Simulation summary

DFT-r2SCAN gives a Zn atom (with a share of the trapped electrons; neighbours O at 1.99, 2.12 and 2.15 Å; nearest metal Zn at 2.50 Å; 1.81 Å from the defect) at an O vacancy holding one H (charge -1; as H on metal; the missing O was bonded to 1 In, 1 Ga and 2 Zn; nearest metals Zn at 1.7 Å, Zn at 1.8 Å, Ga at 1.8 Å, In at 2.6 Å and Zn at 3.3 Å) in amorphous InGaZnO4 (cooled at 270 K/ps) (remark: such values missed their lab check; a learned potential made the glass; it may ionize in a larger cell; metals trap two of the electrons, and in HSE06 such forms are almost never as stable as charge +1) a ⁶⁷Zn NMR quadrupolar coupling parameter C_Q of -16.5 MHz and an EFG asymmetry parameter η of 0.74.